Simulation summary

Nb3Ag2 [I4/mmm] was studied in r2SCAN, where its absorptive part ε2 of the interband dielectric function averaged from 800 to 2500 nm equals 39.
Within r2SCAN+rVV10, Sr₂Rh₂Br [P6₃/mmc] is found to have an absorptive part ε2 of the interband dielectric function averaged from 800 to 2500 nm of 9.4.
Within r2SCAN, W₂Ru₅Ir [I4/mmm] is found to have an absorptive part ε2 of the interband dielectric function averaged from 800 to 2500 nm of 56.
ScTi₃ [P6₃/mmc] was studied in r2SCAN, where its absorptive part ε2 of the interband dielectric function averaged from 800 to 2500 nm equals 36.
Within r2SCAN, NbSnSb [Fddd] is found to have an absorptive part ε2 of the interband dielectric function averaged from 800 to 2500 nm of 25.
Within r2SCAN, ZrPt5 [Cmmm] is found to have an absorptive part ε2 of the interband dielectric function averaged from 800 to 2500 nm of 38.
Within r2SCAN, Ti₆AlGe [P6̄m2] is found to have an absorptive part ε2 of the interband dielectric function averaged from 800 to 2500 nm of 45.
Within r2SCAN, TiNiZn2 [I4/mmm] is found to have an absorptive part ε2 of the interband dielectric function averaged from 800 to 2500 nm of 34.
Within r2SCAN+rVV10, CeEuP₂ [R3̄m] is found to have an absorptive part ε2 of the interband dielectric function averaged from 800 to 2500 nm of 11.
CaIr2Zn2B [P4/mmm] was studied in r2SCAN, where its absorptive part ε2 of the interband dielectric function averaged from 800 to 2500 nm equals 14.
Within r2SCAN, ScWSi [Pnma] is found to have an absorptive part ε2 of the interband dielectric function averaged from 800 to 2500 nm of 25.
Within r2SCAN, Ti₄Ir₃Cu [Fmmm] is found to have an absorptive part ε2 of the interband dielectric function averaged from 800 to 2500 nm of 44.